First-principles data

Q: What does vdW-DF2 give for AlCl3 adsorbed on the bare (111) facet of Ni (intact molecule, surface coverage 1.20 nm^-2) (remark: at best metastable, as a reacted form is lower in r2SCAN+rVV10)?
A: The shortest Al-Ni bond length between adsorbate and surface is 2.42 Å.

Q: What does rev-vdW-DF2 give for adsorbed Al(Me-amd)(CH3)2 on NiAl(110) with Al/Ni termination (Me-amd: N,N'-dimethylacetamidinate)?
A: The minimum adsorbate–surface Al–Ni distance is 2.57 Å, the shortest bond from adsorbate Al to surface Al is 2.90 Å, the minimum adsorbate–surface N–Al distance is 2.01 Å, the intramolecular Al–C bond length of the adsorbed species is 2.00 Å, the r_max(C–N), adsorbate-internal bonds is 1.48 Å and the C–C bond distance in the adsorbate is 1.50 Å.